formula & system & method & remark & result \\
\hline
pristine (110) facet of Cu & ordered monolayer of the thiol C8H18S (R-SH → RS* + ½ H2, R = octyl), packing density 3.72 molecules/nm², 1 per supercell & BEEF-vdW on rev-vdW-DF2 geometries & this kind of calculation missed its lab check; without the metal adatoms that real thiolates bind; such changes were mostly too negative; a thicker slab binds a little more weakly & change in work function on coating -0.51 eV \\
hydroxylated α-Al2O3(0001), with 15.3 bridging OH per nm² & ordered monolayer of the aminosilane C15H35NOSi (O-H* + R-SiMe2(NMe2) → O-SiMe2R* + HNMe2, R = 11-hydroxyundecyl), 2.56 molecules per nm², 2 per cell & r²SCAN+rVV10 on rev-vdW-DF2 geometries & this kind of calculation missed its lab check; such changes were mostly too negative & change in work function on coating (the step in the vacuum level, with no band bending) -0.34 eV \\
clean wurtzite ZnO(10$\bar{1}$0) & ordered monolayer of the alcohol C18H38O (R-OH → RO* + H*, R = octadecyl, H* on a surface anion), packing density 3.98 molecules/nm², 2 per supercell & rev-vdW-DF2 & this kind of calculation missed its lab check; such changes were mostly too negative; protons moved, so the layer isn't quite the equation's product & change in work function on coating (the step in the vacuum level, with no band bending) -0.91 eV \\
hydrogen-terminated silicon (110) surface with a single hydrogen atom on every outermost silicon atom & ordered monolayer of the alkyne C10H18 (Si-H* + R-C≡CH → Si-CH=CHR*, R = octyl), packing density 3.19 molecules/nm², 2 per supercell & BEEF-vdW on rev-vdW-DF2 geometries & this kind of calculation missed its lab check; such changes were mostly too negative & change in work function on coating (the step in the vacuum level, with no band bending) -0.75 eV \\